Q: What does harmonic transition-state theory on rev-vdW-DF2 give for chlorine loss from adsorbed SiH3Cl (SiH3Cl* → SiH3* + Cl*) on the Si-terminated C54-TiSi2(111) slab carrying 1.7 preadsorbed C6H6/nm² (1.82 nm² cell) (remark: this method missed its lab check on clean surfaces' barriers; only an estimate, as no saddle converged)?
A: The 300 °C reverse rate constant per site at unit coverages, log10(k/s⁻¹) is 8.7 and the base-10 logarithm of the reaction probability per incident gas molecule at 300 °C, if not blocked by the layer is -0.6.

Task: estimate the harmonic transition-state theory on rev-vdW-DF2 result for loss of one H atom from adsorbed SiH2 to the surface, forming SiH* and H*, on Si-terminated MoSi2(112) in the tetragonal phase (remark: this method missed its lab check on barriers; the surface itself rearranges).
Answer: 300 °C reverse rate constant per site at unit coverages, log10(k/s⁻¹) 6.2

Q: What does harmonic transition-state theory on optB88-vdW//rev-vdW-DF2 give for loss of the cyclo-CCHCHCHCH ligand from Ir(cyclo-CCHCHCHCH)(C2H4)2* to the Ir(100) surface, leaving Ir(C2H4)2* (remark: the same calculation in rev-vdW-DF2 missed its lab check on barriers; a bond is so stretched that an adsorbate may be little more than its pieces)?
A: The 300 °C reverse rate constant per site at unit coverages, log10(k/s⁻¹) is 7.3.

Q: What does harmonic transition-state theory on rev-vdW-DF2 give for the reaction Ru(PhEt)(chd)* + O* → Ru(cyclo[C(CH2CH2)CHCHCHCHCH])(chd)* + OH* on Ru(10-15) (PhEt: ethylbenzene, chd: 1,3-cyclohexadiene) (remark: this method missed its lab check on barriers; a bond is so stretched that an adsorbate may be little more than its pieces)?
A: The 300 °C reverse rate constant per site at unit coverages, log10(k/s⁻¹) is 1.7.